Simulation summary

Crystal & Space group & Case & Functional & Remark & Al 2p XPS chemical shift relative to the defect-free host [eV] \\
\hline
corundum (aluminium oxide) & - & germanium atom occupying an aluminum lattice site neighboring a carbon atom occupying an oxygen lattice site, charge -1, atom: Al with 1 C at 1.86 Å and 5 O at 1.88 to 2.06 Å, 1.9 Å from the defect & HSE06 ΔSCF on r²SCAN geometries & such values missed their lab check, which had only other elements & -1.67 \\
wurtzite aluminium nitride & P6$_{3}$mc & carbon atom occupying a nitrogen lattice site neighboring a boron atom occupying an aluminum lattice site, charge -1, atom: Al with 3 N at 1.90 to 1.93 Å and 1 C at 1.94 Å, 1.9 Å from the defect & HSE06 ΔSCF on r²SCAN geometries & such values missed their lab check, which had only other elements & -1.18 \\